Calculated properties

According to r2SCAN, an H atom (of a hydroxyl; nearest O at 0.970 and 2.13 Å; its O has Zn at 2.12 Å (which has 4 O), In at 2.25 Å (5 O), In at 2.40 Å (6 O)) at interstitial H (charge +1; as a hydroxyl; nearest metals In at 2.8 Å, Zn at 2.9 Å, In at 3.0 Å, Zn at 3.0 Å and In at 3.1 Å) in low-density non-crystalline InGaZnO$_4$ (mass density 5.24 g/cm³) (remark: such values missed their lab check, which had only other elements; a learned potential made the glass; includes a lasting rearrangement of the glass) has a ²H C_Q of 0.284 MHz and an electric field gradient asymmetry parameter of 0.01.